The band of the Al-O stretch of OH bonded to two Al (the higher in wavenumber of 2 such; 3 modes per cell) at the reacting site after the step O-H* + Hf(MeCp)2Me(OMe) → O-Hf(MeCp)2(OMe)* + CH4 on hydroxyl-covered (0001) face of alpha-Al2O3 with 15.3 bridged OH groups/nm² (slab model with a cell area of 1.4 nm²) was studied in r²SCAN+rVV10 (remark: the product may have lower forms), where its ⟨d⟩ of the stretching bonds equals 1.791 Å, its Cartesian force constant of the bonded pair projected onto the bond axis equals 12.5 eV/Å² and its share of the assigned vibration in the band equals 51 %. The band of the antisymmetric In-O stretch of OH bonded to In (one mode per cell) at the reacting site before the step In-O-H* + HfCl4 → In-O-HfCl3* + HCl (earlier: InMe3 binds at O-H and loses Me as CH4, then H2O replaces the grafted group's Me with OH, releasing CH4 (twice)) on α-cristobalite SiO2(101) with 4.9 single silanols per nm² (1.6 nm² cell) was studied in r²SCAN+rVV10, where its ⟨d⟩ of the stretching bonds equals 2.010 Å and its Cartesian force constant of the bonded pair projected onto the bond axis equals 15.0 eV/Å². Within DFT (PBEsol), the band of the O-H stretch of OH bonded to Hf (one mode per cell) at the reacting site before the step O-H* + ZrCl4 → O-ZrCl3* + HCl on hydroxylated monoclinic HfO2(-111), with 2.3 terminal OH and 2.3 bridging OH per nm² (1.3 nm² cell) is found to have a ⟨d⟩ of the stretching bonds of 0.972 Å. The band of the Ga-Cl stretch of Cl bonded to Ga (one mode per cell) at the reacting site after the step HfCl4 → HfCl3* + Cl* on pristine GaN(10-10) (slab model with a cell area of 1.0 nm²) was studied in DFT (PBEsol) (remark: the product may have lower forms), where its ⟨d⟩ of the stretching bonds equals 2.185 Å. Within DFT (PBEsol), the band of the Ru-O stretch of O bonded to Ru (one mode per cell) at the reacting site after the step RuO4 → RuO3* + O* on bare Ir(111) (1.0 nm² cell) (remark: the product may have lower forms) is found to have a ⟨d⟩ of the stretching bonds of 1.673 Å. The band of the antisymmetric N-C stretch of CH3 bonded to N (mixed with the rock of CH3 bonded to N; one mode per cell) at the reacting site after the step SiMe3(NMe2) → SiMe3* + NMe2* on Mo(110) (clean) (slab model with a cell area of 1.1 nm²) was studied in r²SCAN+rVV10 (remark: the product may have lower forms), where its ⟨d⟩ of the stretching bonds equals 1.468 Å, its Cartesian force constant of the bonded pair projected onto the bond axis equals 17.7 eV/Å² and its share of the assigned vibration in the band equals 62 %. Within rev-vdW-DF2, the band of the symmetric N-C stretch of CH3 bonded to N (2 modes per cell) at the reacting site after the step Si-H* + HfCp(NMe2)3 → Si-Hf(C5H5)(NMe2)2* + HNMe2 on H–Si(100)(2×1) with one Si–H bond per dimer atom (slab model with a cell area of 1.2 nm²) (remark: the product may have lower forms) is found to have a ⟨d⟩ of the stretching bonds of 1.457 Å. Within rev-vdW-DF2, the band of the Ga-O stretch of O bonded to two Ga and In (one mode per cell) at the reacting site before the step O-GaMe2* + H2O → O-GaMe(OH)* + CH4 (earlier: GaMe3 binds at O-H and loses Me as CH4) on amorphous InGaZnO4 surface with 6.9 OH groups per nm² (slab model with a cell area of 1.2 nm²) (remark: one small patch, and a learned potential made the glass) is found to have a ⟨d⟩ of the stretching bonds of 1.893 Å.